Computed values

DFT-PBEsol gives Mg13TlPb5 (#156) a PBEsol orientation-averaged coefficient of linear thermal expansion α at 300 K in the full quasiharmonic approximation of 26.6 ppm/°C and a fraction of the positive thermal expansion canceled by negative-Grüneisen modes at 300 K (PBEsol) of 0.0 %.
DFT-PBE gives Ta6Os2PdSe (P4/nmm) a ρ_calc of 15.52 g/cm³, a ΔE vs. competing phases of 108 meV per atom, a crystal binding energy relative to isolated atoms of 7.51 eV per atom and a density of states at the Fermi level of 0.76 per eV per atom.
r²SCAN+rVV10 predicts that Cu2Cr5Se8 (P-3m1) has a largest atomic magnetic moment of 3.45 Bohr magnetons, a spontaneous magnetization of 0.65 T, an unsigned degree of spin polarisation at EF of 100 % and an energy advantage of parallel spin alignment over the best alternative arrangement of 16 meV per magnetic atom.
DFT-r2SCAN predicts that Li6PdBr8 (#71) has a magnetization M of 0.0 μB/atom.
DFT-HSE06 predicts that Ba2BiO3I (#148) has a theoretical smallest direct band-gap energy Eg,dir of 4.79 eV.
DFT-HSE06 predicts that anhydrite (CaSO4) has a theoretical smallest direct band-gap energy Eg,dir of 8.52 eV, a ρ_calc of 2.92 g/cm³ and a ΔE vs. competing phases of -240 meV per atom. In the lab, CaSO4 (Cmcm) shows a density of 2.96 g/cm³ (CaSO4 II (anhydrite)).
DFT-r2SCAN predicts that Ca2Co4GaP3 (Amm2) has a ΔEf of -0.7 eV per atom.
r²SCAN+rVV10 gives Ruddlesden–Popper Cs2PbI4 a magnetization M of 0.0 μB/atom.